Simulation summary

(dimethylamino)trimethylsilane adsorbed on (101) surface of α-cristobalite SiO<sub>2</sub> at a coverage of 4.9 NH<sub>2</sub> nm⁻² (surface cell area 1.63 nm², p = 10 Pa) was studied in transition-state theory on optB88-vdW//r2SCAN+rVV10 (remark: not checked against measurements; the slab has a lower form; the surface is metastable, as it has a lower form), where its log10 of the equilibrium fractional coverage by the intact molecule, ignoring reactions (250 °C) equals -6.0.